DFT results

r²SCAN+rVV10 shifted to the HSE06 gap gives C8H3BrS3 (space group No. 14) a direct-transition absorption onset at α = 1 × 10⁴ cm⁻¹ of 3.68 eV, a calculated excess of the optical onset over the energy gap of 0.00 eV, a direct-transition absorption onset at α = 10 × 10⁴ cm⁻¹ of 3.79 eV, a direct contribution to the absorption coefficient at 589 nm of 0.00 per μm and a limiting efficiency of a 0.5-micrometre-thick solar cell based on the direct absorption spectrum of 0.6 %.